Calculated properties

Crystal  Space group  Case  Theory  Remark  Surface energy [J/m²]  experimental value
(100)-oriented ordered TiSi0.5Ge0.5 surface  C2/m, #12  slab thickness = 4.4 Å  LDA  doubtful: it includes the strain energy of another functional's geometry  1.23  -
K4ZnCSe  R3m  (11-20) surface, 13.8 Å film  MACE-MPA-0 (machine-learned potential)  -  0.19  -
(100)-oriented ordered InP0.4As0.4Sb0.2 surface  I-4m2, #119  slab thickness = 6.4 Å  PBE  doubtful: it includes the strain energy of another functional's geometry  0.51  -
MgTe  P63mc  (10-10) surface, 4.0 Å film  PBE  -  0.26  -
(010)-oriented O2Zr surface  Pnma, #62  slab thickness = 4.0 Å  MACE-MPA-0 (machine-learned potential)  -  0.57  O2Zr (monoclinic, P21/c): mean surface energy = 3.4 J/m² (surface enthalpy, anhydrous surface, averaged over facets, calorimetry on nanoparticles)
(001)-oriented alpha-cristobalite O2Si surface  P41212, #92  slab thickness = 8.8 Å  PBEsol  -  2.06  O2Si (phase not stated): mean surface energy = 0.2577 J/m² (powder, filler surface in air, sum of dispersion and polar components, gravimetric wetting measurement)
(110)-oriented W surface  -  slab thickness = 20.1 Å  SevenNet-0 (machine-learned potential)  -  3.34  W (Im-3m): mean surface energy = 2.9 J/m² (crystal-vapor)
(11-20)-oriented Ca2N surface  R-3m, #166  slab thickness = 7.2 Å  PBE  -  0.77  -
(001)-oriented bct In surface  -  slab thickness = 9.2 Å  PBE  -  0.37  In (I4/mmm): mean surface energy = 0.674 J/m² (high temperature, near melting point)
(001)-oriented scheelite GeO4Zr surface  -  slab thickness = 5.3 Å  PBE  -  0.82  -
(10-10)-oriented BaBiNa surface  P-62m, #189  slab thickness = 22.3 Å  RPBE  doubtful: it includes the strain energy of another functional's geometry  0.43  -
(100)-oriented MgO3Si surface  C2/m, #12  slab thickness = 15.5 Å  PBEsol  -  1.13  -
WC-type NbN  P-6m2  (11-20) surface, 5.8 Å film  MACE-MPA-0 (machine-learned potential)  -  2.38  -
(110)-oriented rock-salt InN surface  -  slab thickness = 8.2 Å  PBE  -  1.41  -
(11-20)-oriented Ag6Au surface  R-3, #148  slab thickness = 11.4 Å  EAM (force field)  -  1.11  -
(100)-oriented GeNiPtSi surface  P21, #4  slab thickness = 9.7 Å  PBE  -  0.61  -
(001)-oriented C3Ta2Zr surface  Immm, #71  slab thickness = 14.5 Å  PBE  -  3.62  -
(100)-oriented Bi2Ca2OSr2 surface  Imm2, #44  slab thickness = 7.2 Å  PBE+D3  doubtful: it includes the strain energy of another functional's geometry  1.03  -
(100)-oriented LiO3Ta surface  Cmcm, #63  slab thickness = 9.9 Å  LDA  doubtful: it includes the strain energy of another functional's geometry  0.40  -
(10-10)-oriented BiIn surface  P63/mmc, #194  slab thickness = 14.4 Å  LDA  doubtful: it includes the strain energy of another functional's geometry  0.34  -
(10-11)-oriented alpha-Al2O3 surface  R-3c, #167  slab thickness = 7.9 Å  PBE  -  1.96  Al2O3 (R-3c): mean surface energy = 1 J/m² (from equilibrium with liquid nickel, sessile drop)
(110)-oriented GaNbO4 surface  C2/m, #12  slab thickness = 7.2 Å  MACE-MPA-0 (machine-learned potential)  -  0.50  -
(001)-oriented orthorhombic N5Ta3 surface  -  slab thickness = 15.4 Å  MACE-MPA-0 (machine-learned potential)  -  1.73  -
(11-20)-oriented Ag2CoSn2 surface  P-6m2, #187  slab thickness = 8.8 Å  PET-OMat-S (machine-learned potential)  -  0.81  -
TiTaSi4  F222  (110) surface, 8.3 Å film  PBE  doubtful: it includes the strain energy of another functional's geometry  2.51  -
(001)-oriented wolframite NiO4W surface  -  slab thickness = 9.8 Å  r²SCAN  not the ground state; doubtful: it includes the strain energy of another functional's geometry  1.37  -
(11-20)-oriented AlB2P3 surface  P3m1, #156  slab thickness = 6.8 Å  PBE  -  0.86  -
(11-20)-oriented ordered Cd0.5Hg0.5Te surface  P3m1, #156  slab thickness = 7.0 Å  PBE  -  0.14  -
(010)-oriented Ge3PbSi2 surface  Imm2, #44  slab thickness = 6.1 Å  PBEsol  -  0.98  -
(100)-oriented ordered Mg0.5Zn0.5O surface  Pmn21, #31  slab thickness = 6.6 Å  MACE-MPA-0 (machine-learned potential)  -  1.12  -
(010)-oriented C54 Si2Ti surface  Fddd, #70  slab thickness = 10.2 Å  PBEsol  -  2.20  -
(11-20)-oriented C2SiTi surface  P3m1, #156  slab thickness = 9.7 Å  r²SCAN  doubtful: it includes the strain energy of another functional's geometry  2.00  -